Compound  Symmetry  System  Method  Remark  Result
BaMnAs₂O₈ (100) surface  C2/m  t_film = 4.0 Å  HISS  not the ground state  electron affinity 5.96 eV
CdZn₂S₂Se  R3m  neutral Se vacancy, pure-element reservoirs, 24-atom supercell  PET-MAD-S 1.6 (machine-learned potential)  -  defect formation energy 1.84 eV
ordered In₀.₈Ga₀.₂  P1̄  -  PBEsol  -  density of states within about 0.4 eV of the Fermi level 0.423 states/eV per atom
Hf₂Ge (101) surface  I4/mcm  t_film = 4.1 Å  r2SCAN  -  mean distance to the nearest neighbour 2.769 Å; distance between the film's outermost nuclei 2.532 Å; shortest distance between two atoms 2.754 Å